Computed values

## 2H-barium manganese trioxide in P63/mmc
HSE results
theoretical bandgap: 3.88 eV

## CrMn2S6 in C2/m
HSE results
theoretical bandgap: 0.00 eV